Calculated properties

crystal; space group; theory; result
monoclinic Cr4Sb2P3; P2_1; r2SCAN+rVV10; magnetization M 0.00 μB per atom
InAlTe3; Cc; HSE06; calculated min. direct gap 1.81 eV